Computed values

ZnCu2Y2 (P4/mbm) / r²SCAN / unscreened Drude plasma frequency ħω_p 4.31 eV / smallest principal Drude plasma energy ħω_p 3.80 eV / lowest volume plasmon energy Ep 13.03 eV / localized surface plasmon resonance quality factor −ε1/ε2 at 633 nm 0.74 / solar absorptivity of the opaque material 37 % / luminous transmittance T_lum for a 10 nm thin film 40 %
YAu2Bi (Fm-3m) / r²SCAN / unscreened Drude plasma frequency ħω_p 4.97 eV / lowest volume plasmon energy Ep 12.02 eV / localized surface plasmon resonance quality factor −ε1/ε2 at 633 nm 0.39 / solar absorptivity of the opaque material 31 % / luminous transmittance T_lum for a 10 nm thin film 19 % / average imaginary part of the interband relative permittivity (800–2500 nm) 53
La3CO2 (Immm) / r²SCAN / unscreened Drude plasma frequency ħω_p 4.05 eV / smallest principal Drude plasma energy ħω_p 3.92 eV / lowest volume plasmon energy Ep 11.97 eV / solar absorptivity of the opaque material 61 % / luminous transmittance T_lum for a 10 nm thin film 66 % / width of the hyperbolic frequency range 0.00 eV
AlZnYCa (F-43m) / r²SCAN / unscreened Drude plasma frequency ħω_p 3.95 eV / lowest volume plasmon energy Ep 12.31 eV / solar absorptivity of the opaque material 42 % / luminous transmittance T_lum for a 10 nm thin film 22 % / average imaginary part of the interband relative permittivity (800–2500 nm) 30
PtAs2 (Pnnm) / r²SCAN / unscreened Drude plasma frequency ħω_p 2.19 eV / smallest principal Drude plasma energy ħω_p 2.11 eV / lowest volume plasmon energy Ep 20.56 eV / threshold photon energy ħω_ib for interband absorption 0.64 eV / solar absorptivity of the opaque material 51 % / luminous transmittance T_lum for a 10 nm thin film 17 %
Al4Pd3NiLa2 (P-4m2) / r²SCAN / unscreened Drude plasma frequency ħω_p 4.15 eV / smallest principal Drude plasma energy ħω_p 2.73 eV / lowest volume plasmon energy Ep 12.73 eV / localized surface plasmon resonance quality factor −ε1/ε2 at 633 nm 0.69 / solar absorptivity of the opaque material 35 % / luminous transmittance T_lum for a 10 nm thin film 36 %
Zn2Ag2Y3 (C2/m) / r²SCAN / unscreened Drude plasma frequency ħω_p 3.02 eV / smallest principal Drude plasma energy ħω_p 2.24 eV / lowest volume plasmon energy Ep 12.26 eV / localized surface plasmon resonance quality factor −ε1/ε2 at 633 nm 0.16 / solar absorptivity of the opaque material 42 % / luminous transmittance T_lum for a 10 nm thin film 33 %
Ag2Cu (I4/mmm) / r²SCAN / unscreened Drude plasma frequency ħω_p 8.78 eV / smallest principal Drude plasma energy ħω_p 8.64 eV / localized surface plasmon resonance quality factor −ε1/ε2 at 633 nm 4.7 / solar absorptivity of the opaque material 13 % / luminous transmittance T_lum for a 10 nm thin film 52 % / width of the hyperbolic frequency range 0.00 eV
Al3Ga2Sr3 (P6_3/mmc) / r²SCAN / unscreened Drude plasma frequency ħω_p 3.10 eV / smallest principal Drude plasma energy ħω_p 2.81 eV / lowest volume plasmon energy Ep 12.03 eV / solar absorptivity of the opaque material 45 % / luminous transmittance T_lum for a 10 nm thin film 23 % / width of the hyperbolic frequency range 0.00 eV
TiYBa2O6 (Fm-3m) / r²SCAN / unscreened Drude plasma frequency ħω_p 1.86 eV / lowest volume plasmon energy Ep 1.03 eV / width of the transparency window above the plasmon 3.06 eV / solar absorptivity of the opaque material 83 % / luminous transmittance T_lum for a 10 nm thin film 94 % / average imaginary part of the interband relative permittivity (800–2500 nm) 0.65
Cu2LaSb2O4S2 (I4/mmm) / r²SCAN+rVV10 / unscreened Drude plasma frequency ħω_p 1.78 eV / smallest principal Drude plasma energy ħω_p 0.47 eV / lowest volume plasmon energy Ep 0.95 eV / width of the transparency window above the plasmon 0.17 eV / solar absorptivity of the opaque material 74 % / luminous transmittance T_lum for a 10 nm thin film 62 %
AuPdLa (P-62m) / r²SCAN / unscreened Drude plasma frequency ħω_p 3.26 eV / smallest principal Drude plasma energy ħω_p 3.20 eV / lowest volume plasmon energy Ep 10.88 eV / localized surface plasmon resonance quality factor −ε1/ε2 at 633 nm 0.09 / solar absorptivity of the opaque material 47 % / luminous transmittance T_lum for a 10 nm thin film 38 %
ZrY2N3 (I4/mmm) / r²SCAN / unscreened Drude plasma frequency ħω_p 5.25 eV / smallest principal Drude plasma energy ħω_p 5.10 eV / lowest volume plasmon energy Ep 1.93 eV / threshold photon energy ħω_ib for interband absorption 1.29 eV / width of the transparency window above the plasmon 0.57 eV / solar absorptivity of the opaque material 47 %
AlRh2LaCa (Imm2) / r²SCAN / unscreened Drude plasma frequency ħω_p 3.52 eV / smallest principal Drude plasma energy ħω_p 2.49 eV / lowest volume plasmon energy Ep 9.07 eV / solar absorptivity of the opaque material 44 % / luminous transmittance T_lum for a 10 nm thin film 32 % / width of the hyperbolic frequency range 0.00 eV
AuGeS (Pca2_1) / r²SCAN / unscreened Drude plasma frequency ħω_p 2.84 eV / smallest principal Drude plasma energy ħω_p 2.27 eV / lowest volume plasmon energy Ep 17.56 eV / solar absorptivity of the opaque material 51 % / luminous transmittance T_lum for a 10 nm thin film 23 % / width of the hyperbolic frequency range 0.00 eV
MgPt5Ge (P4/mmm) / r²SCAN / unscreened Drude plasma frequency ħω_p 5.23 eV / smallest principal Drude plasma energy ħω_p 5.00 eV / localized surface plasmon resonance quality factor −ε1/ε2 at 633 nm 0.11 / solar absorptivity of the opaque material 36 % / luminous transmittance T_lum for a 10 nm thin film 15 % / average imaginary part of the interband relative permittivity (800–2500 nm) 34
Ni6La12Sb (Im-3) / r²SCAN / unscreened Drude plasma frequency ħω_p 1.91 eV / lowest volume plasmon energy Ep 10.84 eV / localized surface plasmon resonance quality factor −ε1/ε2 at 633 nm 0.19 / solar absorptivity of the opaque material 40 % / luminous transmittance T_lum for a 10 nm thin film 29 % / average imaginary part of the interband relative permittivity (800–2500 nm) 43
Ru2Y3Si3 (Cmcm) / r²SCAN / unscreened Drude plasma frequency ħω_p 2.27 eV / smallest principal Drude plasma energy ħω_p 1.76 eV / lowest volume plasmon energy Ep 16.91 eV / solar absorptivity of the opaque material 51 % / luminous transmittance T_lum for a 10 nm thin film 33 % / width of the hyperbolic frequency range 0.00 eV
InZnRhNi (F-43m) / r²SCAN / unscreened Drude plasma frequency ħω_p 5.63 eV / lowest volume plasmon energy Ep 12.98 eV / localized surface plasmon resonance quality factor −ε1/ε2 at 633 nm 0.25 / solar absorptivity of the opaque material 41 % / luminous transmittance T_lum for a 10 nm thin film 31 % / average imaginary part of the interband relative permittivity (800–2500 nm) 20
TaVMoFe (F-43m) / r²SCAN / unscreened Drude plasma frequency ħω_p 4.82 eV / lowest volume plasmon energy Ep 10.56 eV / localized surface plasmon resonance quality factor −ε1/ε2 at 633 nm 0.02 / solar absorptivity of the opaque material 37 % / luminous transmittance T_lum for a 10 nm thin film 16 % / average imaginary part of the interband relative permittivity (800–2500 nm) 51
CuLa (Pm-3m) / r²SCAN / unscreened Drude plasma frequency ħω_p 5.53 eV / lowest volume plasmon energy Ep 10.96 eV / localized surface plasmon resonance quality factor −ε1/ε2 at 633 nm 0.11 / solar absorptivity of the opaque material 41 % / luminous transmittance T_lum for a 10 nm thin film 28 % / average imaginary part of the interband relative permittivity (800–2500 nm) 19
In2Ag2Sc2La (R-3m) / r²SCAN / unscreened Drude plasma frequency ħω_p 1.86 eV / smallest principal Drude plasma energy ħω_p 1.76 eV / lowest volume plasmon energy Ep 11.60 eV / solar absorptivity of the opaque material 48 % / luminous transmittance T_lum for a 10 nm thin film 27 % / width of the hyperbolic frequency range 0.00 eV
Al4GaAg3 (Pmn2_1) / r²SCAN / unscreened Drude plasma frequency ħω_p 5.18 eV / smallest principal Drude plasma energy ħω_p 4.76 eV / lowest volume plasmon energy Ep 12.68 eV / localized surface plasmon resonance quality factor −ε1/ε2 at 633 nm 0.87 / solar absorptivity of the opaque material 21 % / luminous transmittance T_lum for a 10 nm thin film 13 %
ZnNbTa (Cmmm) / r²SCAN / unscreened Drude plasma frequency ħω_p 4.03 eV / smallest principal Drude plasma energy ħω_p 3.86 eV / lowest volume plasmon energy Ep 18.86 eV / solar absorptivity of the opaque material 39 % / luminous transmittance T_lum for a 10 nm thin film 17 % / width of the hyperbolic frequency range 0.00 eV
Rh2BiO5 (Pnma) / r²SCAN / unscreened Drude plasma frequency ħω_p 1.89 eV / smallest principal Drude plasma energy ħω_p 1.15 eV / lowest volume plasmon energy Ep 9.66 eV / solar absorptivity of the opaque material 70 % / luminous transmittance T_lum for a 10 nm thin film 57 % / width of the hyperbolic frequency range 0.00 eV
Rh2Ni (Immm) / r²SCAN / unscreened Drude plasma frequency ħω_p 5.69 eV / smallest principal Drude plasma energy ħω_p 4.80 eV / lowest volume plasmon energy Ep 8.65 eV / localized surface plasmon resonance quality factor −ε1/ε2 at 633 nm 0.86 / solar absorptivity of the opaque material 22 % / luminous transmittance T_lum for a 10 nm thin film 12 %
ZnFe2 (I4_1/amd) / r²SCAN / unscreened Drude plasma frequency ħω_p 4.86 eV / smallest principal Drude plasma energy ħω_p 4.29 eV / lowest volume plasmon energy Ep 15.87 eV / localized surface plasmon resonance quality factor −ε1/ε2 at 633 nm 0.41 / solar absorptivity of the opaque material 34 % / luminous transmittance T_lum for a 10 nm thin film 25 %
Ga5CuMo2 (Cmmm) / r²SCAN / unscreened Drude plasma frequency ħω_p 1.87 eV / smallest principal Drude plasma energy ħω_p 1.71 eV / lowest volume plasmon energy Ep 16.67 eV / solar absorptivity of the opaque material 52 % / luminous transmittance T_lum for a 10 nm thin film 18 % / width of the hyperbolic frequency range 0.00 eV
Y3Se4 (C2/m) / r²SCAN+rVV10 / unscreened Drude plasma frequency ħω_p 3.25 eV / smallest principal Drude plasma energy ħω_p 2.80 eV / lowest volume plasmon energy Ep 1.49 eV / width of the transparency window above the plasmon 1.46 eV / solar absorptivity of the opaque material 69 % / luminous transmittance T_lum for a 10 nm thin film 89 %
Ga3Cu2La2 (C2/m) / r²SCAN / unscreened Drude plasma frequency ħω_p 3.70 eV / smallest principal Drude plasma energy ħω_p 3.53 eV / lowest volume plasmon energy Ep 12.98 eV / localized surface plasmon resonance quality factor −ε1/ε2 at 633 nm 0.10 / solar absorptivity of the opaque material 39 % / luminous transmittance T_lum for a 10 nm thin film 22 %
CuSrGe (P-6m2) / r²SCAN / unscreened Drude plasma frequency ħω_p 4.77 eV / smallest principal Drude plasma energy ħω_p 2.16 eV / lowest volume plasmon energy Ep 3.11 eV / width of the transparency window above the plasmon 0.00 eV / localized surface plasmon resonance quality factor −ε1/ε2 at 633 nm 0.71 / solar absorptivity of the opaque material 43 %
In3SrBa2 (Cmmm) / r²SCAN / unscreened Drude plasma frequency ħω_p 3.94 eV / smallest principal Drude plasma energy ħω_p 3.07 eV / lowest volume plasmon energy Ep 9.38 eV / localized surface plasmon resonance quality factor −ε1/ε2 at 633 nm 0.38 / solar absorptivity of the opaque material 37 % / luminous transmittance T_lum for a 10 nm thin film 31 %